{"formula": "gas-phase dissociative ionization e⁻ + AlMe2(NC4H8) → AlMe(NC4H8)⁺ + CH3 + 2 e⁻", "case": "ligand: pyrrolidino", "xc": "r2SCAN-D4//ωB97X-D3(BJ)", "remark": "not checked against measurements", "thermochemical threshold energy at 0 K [eV]": 9.54}
{"formula": "In at the coherent interface of Cu(111) with two sheets of h-BN", "case": "one solute atom per 0.66 nm², matched at 1:1 surface cells, rotated by 0°, BN strained by 0.7% and 0.7%", "xc": "RPBE+D4", "remark": "the same calculation in r2SCAN missed its lab check; an idealized interface, with no sites tried inside the BN; includes a transfer of charge that parted faces wouldn't have", "Rice-Wang change in the work of separation per solute atom (negative if embrittling) (solute on the BN fracture surface) [eV]": 2.08}
{"formula": "gas-phase dissociative ionization e⁻ + GeCl2(NMe2) → GeCl2 + NMe2⁺ (rearranged) + 2 e⁻", "xc": "r2SCAN-D4//ωB97X-D3(BJ)", "remark": "not checked against measurements", "thermochemical threshold energy at 0 K [eV]": 7.25}
{"formula": "Ti(N(CH3)2)3Cp adsorbed on Si-terminated C54-TiSi2(111) precovered with 8.8 Cl per nm²", "case": "1.82 nm² cell", "xc": "r2SCAN+rVV10//rev-vdW-DF2", "remark": "the same calculation in rev-vdW-DF2 missed its lab check on clean surfaces; may include a further rebuilding of the surface", "formation energy (against Ti(N(CH3)2)3Cp(g)) [eV]": -0.78}
{"formula": "reaction Mo(CH2CHCH2)Cp(CO)2* → MoCp(CO)2* + CH2CHCH2* on Mo(110) precovered with 9.1 CO per nm²", "case": "surface cell area 1.75 nm²", "xc": "optB88-vdW//rev-vdW-DF2", "remark": "the same calculation in rev-vdW-DF2 missed its lab check on clean surfaces' barriers; the barrier may be far too high, as the path may not begin at the reactant's lowest pose", "activation barrier from the adsorbed reactant [eV]": 1.07}
{"formula": "cubic indium(III) oxide", "case": "(N_{O}–Hᵢ) defect complex, spin magnetic moments of 1 and 0 μB in charge states +1 and 0, respectively, metastable in charge state 0", "xc": "HISS", "remark": "one charge is never the lowest (negative U); the host also self-traps holes; such values missed their lab check", "emission width at 0 K (hole capture at charge 0) [eV]": 0.47}
{"formula": "Cu2Al3", "sg": "P-3m1", "case": "randomly placed Cu atoms on Al sites, 6.0 per 100 lattice sites, or 10% of the Al sites", "xc": "PBEsol", "shortest distance from Cu to the nearest Cu [Å]": 2.43, "shortest distance from Cu to the nearest Al [Å]": 2.39, "shortest distance from Al to the nearest Al [Å]": 2.71}
{"formula": "amorphous phase of GeS₂", "case": "reaction Ge-S + H2 → Ge-H + H-S of one molecule with one Ge-S bond, one 2.25 Å bond screened for a low transition-state energy, first shell of attacked Ge: 4 S, of leaving S: 2 Ge at 104° from the bond, before the molecule is introduced", "xc": "r2SCAN+rVV10", "remark": "a learned potential made the glass", "Bader charge of the attacked Ge [e]": 1.39, "Bader charge of the leaving S [e]": -0.67}
{"formula": "a bilayer of HfSSe (S-Hf-Se from the bottom) on HfS2 in AbC AbC stacking", "case": "sites lettered from the bottom, anions in capitals, strained to a common lattice", "xc": "optB86b-vdW", "remark": "not checked against measurements", "valence band maximum relative to the vacuum above [eV]": -5.790, "conduction band minimum relative to the vacuum above [eV]": -5.283}
{"formula": "MgCl₂(10-14) facet", "case": "reaction Mg* + Cl* + CH3COOH(g) → Mg(CH3COO)* + HCl(g) at a top Mg atom (originally bonded to 5 Cl), 1.56 nm² surface cell", "xc": "RPBE//r2SCAN+rVV10", "remark": "not checked against measurements", "reaction energy of the ligand's uptake [eV]": 0.28}
{"formula": "one H₂O molecule on free-standing graphene with a V_2 defect whose 4 edge carbons are exchanged for N", "xc": "RPBE-D3(0) on r2SCAN+rVV10 geometries", "remark": "r2SCAN+rVV10 missed its lab check on the few such cases measured; the molecule can also react with the sheet", "adsorption energy (in its physisorption well, negative if bound) [eV]": -0.450}
{"formula": "gaseous AlCp", "case": "name: (cyclopentadienyl)aluminium", "xc": "binary-encounter-Bethe (BEB) theory on G0W0 levels//ωB97X-D3(BJ)", "remark": "this method missed its lab check", "peak total electron-impact ionization cross section [Å²]": 15.6}
{"formula": "rhodium aluminide", "sg": "Pm-3m", "case": "germanium diffusion via vacancies, occupying the Al lattice site, associated with a missing Al atom", "xc": "PBEsol on r2SCAN geometries", "remark": "the same calculation in r2SCAN missed its lab check; an upper bound", "activation energy of diffusion at a fixed vacancy concentration [eV]": 1.86}
{"formula": "a-GaZnO (Ga:Zn = 2:1)", "case": "Ga atom (bonded to 4 O at 1.83 to 1.87 Å) (the 3rd highest in coupling of 3 such), quenched sample no. 4, free of defects", "xc": "r2SCAN", "remark": "such values missed their lab check; a learned potential made the glass", "quadrupole coupling C_Q of ⁷¹Ga [MHz]": -10.7, "field-gradient asymmetry η": 0.52}
{"formula": "Ga₂O₃ (amorphous)", "case": "O atom (bonded to 3 Ga; 3.36 Å from the defect) at interstitial H (charge -1; as H on metal; nearest metals Ga at 1.6 Å, Ga at 1.8 Å, Ga at 3.3 Å, Ga at 3.3 Å and Ga at 3.4 Å)", "xc": "r2SCAN", "remark": "not checked against measurements; a learned potential made the glass; usually not the lowest form at this charge; without the cell's charged background, about 0.2 eV higher per unit of positive charge; with the core hole its sign may differ", "initial-state O 1s binding-energy shift (relative to its element's mean in the defect-free film) [eV]": -0.29, "initial-state O 1s binding-energy shift (relative to the same atom without the defect) [eV]": 0.01}
{"formula": "amorphous In-Zn oxide (In:Zn = 1:3)", "case": "O atom (bonded to 1 In and 3 Zn at 1.97 to 2.18 Å), defect-free, quenched sample 7", "xc": "HSE06 on r2SCAN geometries", "remark": "such values missed their lab check; a learned potential made the glass", "quadrupole coupling C_Q of ¹⁷O [MHz]": 3.74}
{"formula": "OH/NH-terminated β-Si₃N₄(0001) (6.0 OH/nm², 6.0 NH/nm²)", "case": "etch step (*N)2(*NH)SiF + HCl(g) → (*N)2SiClF···*NH2 (HCl adding across the Si-N back bond (to *NH)), 1.50 nm² surface cell", "xc": "r2SCAN+rVV10", "remark": "this method missed its lab check on barriers; the surface is metastable, as it has a lower form", "activation barrier (from the adsorbed state) [eV]": 1.17}
{"formula": "HfZrO4", "sg": "Pc", "case": "N on O's site next to Ta on Hf's site, polar orthorhombic phase, Hf and Zr in alternate (001) planes, charge +1, spin 1/2, on the O site with 2 Hf and 1 Zr at a mean 2.11 Å, about C1 symmetry, nucleus: Hf with 6 O at 2.03 to 2.24 Å and 1 N at 2.25 Å, 2.25 Å from the atom with the most spin", "xc": "DD-PBE0 on HSE06 geometries", "remark": "this charge is never the stable one", "net spin on the atom (in its Voronoi cell) [electrons]": -0.006}
{"formula": "F on O's site in amorphous In-Ga oxide (In:Ga = 1:2)", "case": "at an O site originally bonded to Ga at 1.88 Å, Ga at 1.94 Å, Ga at 2.03 Å, Ga at 2.07 Å", "xc": "DD-PBE0", "remark": "a learned potential made the glass; not checked against measurements; one site in one model", "Fermi level, counted upwards from the conduction band minimum, at which the ion takes two electrons and parts into a neutral O vacancy and a distant ion (charge +1) [eV]": -0.06}
{"formula": "amorphous SiO2 with 1.4 free OH per nm²", "case": "etch step (*O)SiF3 + HF(g) → *OH + SiF4(g) (HF breaking the last Si-O back bond, with a neighbouring group of the surface as the proton's relay; once the site has reacted with 2 HF), at the Si that starts bonded to F at 1.56, F at 1.57, F at 1.58 and O at 1.59 Å, whose 1.59 Å bond breaks, 1.45 nm² cell", "xc": "r2SCAN+rVV10", "remark": "not checked against measurements; one patch of a glass that a learned potential made; one site of one small amorphous model; the surface is metastable, as it has a lower form", "adsorption energy before reaction (negative if bound) [eV]": -0.48, "reaction energy (from the separated reactants to the separated products) [eV]": 0.05, "reaction energy (from the separated reactants to the adsorbed products, before desorption) [eV]": -0.53, "desorption energy of the gaseous product [eV]": 0.58}
{"formula": "zinc-blende SiGe", "case": "interstitial vanadium atom, an ordered alloy, charge +2, spin 3/2, about Td symmetry, nucleus: Si with 4 Ge at 2.39 to 2.47 Å and 1 V at 2.51 Å, 2.51 Å from the atom with the most spin, mean of 4 alike", "xc": "DD-PBE0 on HSE06 geometries", "net spin on the atom (in its Voronoi cell) [electrons]": 0.029}
{"formula": "polar o-ZrO₂ with 6.25% of the cations replaced by La and 1.56% of the O sites left vacant as compensation", "case": "(001) layer, -3% biaxial strain, one quasi-random Zr₃₀La₂O₆₃ structure, lowest polarization-inversion path found with no constraint on the path, 32 formula units", "xc": "r2SCAN+rVV10", "remark": "not checked against measurements; the path passes a structure below both polar states", "switching barrier [meV per formula unit]": 22.5}
{"formula": "B3 aluminum arsenide", "case": "(Be_{Al}–Be_{Al}) defect complex, most favourable atomic arrangement for each defect charge", "xc": "DD-r2SCAN", "remark": "the pair may not be bound; not checked against measurements", "lowest principal value of the elastic dipole (positive if it expands the crystal) (charge -2, Fermi level at the valence band top) [eV]": -9.7, "middle principal value of the elastic dipole (positive if it expands the crystal) (charge -2, Fermi level at the valence band top) [eV]": -9.6, "highest principal value of the elastic dipole (positive if it expands the crystal) (charge -2, Fermi level at the valence band top) [eV]": -9.5}
{"formula": "Ga₃AlP₄", "sg": "P-43m", "case": "Clᵢ, chemically ordered alloy", "xc": "DD-RSH-CAM", "remark": "a lower state may be missing; this method missed its lab check", "highest stable charge [e]": 1, "lowest stable charge [e]": -1}